Calculated properties

Mn2Sn3 (C2/m) by DFT (r2SCAN) => shear elastic modulus 17 GPa, Young's modulus E 47 GPa
Mg3Pd4Au3Sn2 (P-3m1) by DFT (r2SCAN) => shear elastic modulus 21 GPa, Young's modulus E 59 GPa
EuOs2Si2 (I4/mmm) by DFT (r2SCAN) => shear elastic modulus 83 GPa, Young's modulus E 205 GPa
UO2(OH)2 (Cmce) by r2SCAN+rVV10 => shear elastic modulus 29 GPa, Young's modulus E 77 GPa
LiSc2Si2 (P4/mbm) by DFT (r2SCAN) => shear elastic modulus 52 GPa, Young's modulus E 128 GPa
LiBeAs (P4/nmm) by DFT (r2SCAN) => shear elastic modulus 38 GPa, Young's modulus E 92 GPa
ScRu2Al (Fm-3m) by DFT (r2SCAN) => shear elastic modulus 74 GPa, Young's modulus E 196 GPa
V3PtC (Pm-3m) by DFT (r2SCAN) => shear elastic modulus 138.9 GPa, Young's modulus E 346 GPa